DFT results

In the lab, undoped B (β-B, R-3m) shows a band gap of 1.5 eV. When a substitutional Cr atom (CrB) (7-fold site) in α-boron (1-in-48 replacement) is calculated with HSE06 hybrid DFT, the theoretical widest gap near the Fermi level is 1.995 eV, the theoretical gap between filled and empty levels is 1.995 eV, the net spin moment of the cell is 3 μB and the largest spin moment on one atom is 2.819 μB. When a neutral Te-on-Re antisite defect (TeRe) in HfRe<sub>3</sub>S<sub>4</sub>Te<sub>4</sub> in R3m (24-atom host supercell, chemical potentials taken from the elemental phases) is calculated with optB88-vdW (remark: doubtful: it includes the strain energy of another functional's geometry), the formation energy is 3.54 eV.